{"compound": "intermetallic Sc2Cu3Al", "space_group": "P6_3/mmc", "system": "neutral Al-on-Sc antisite defect (Al_{Sc}), 36-atom supercell", "method": "DFT-r2SCAN", "mean outward shift of the defect site's first shell of neighbours [Å]": -0.021, "largest shift of a host atom [Å]": 0.086}
{"compound": "UCo2Si2 (uranium cobalt silicide)", "space_group": "Fmmm", "system": "neutral missing Co atom (v_{Co}), 30-atom supercell", "method": "DFT-PBEsol", "mean outward shift of the defect site's first shell of neighbours [Å]": -0.278, "largest shift of a host atom [Å]": 0.284}
{"compound": "Ga4PAs3", "space_group": "P-4m2", "system": "neutral P-on-As antisite (site 2 of 2), 32-atom cell", "method": "DFT-r2SCAN", "mean outward shift of the defect site's first shell of neighbours [Å]": -0.059, "largest shift of a host atom [Å]": 0.060}
{"compound": "HfTaPd6", "space_group": "P63/mmc", "system": "neutral Hf vacancy, 48-atom cell", "method": "DFT-r2SCAN", "mean outward shift of the defect site's first shell of neighbours [Å]": -0.015, "largest shift of a host atom [Å]": 0.045}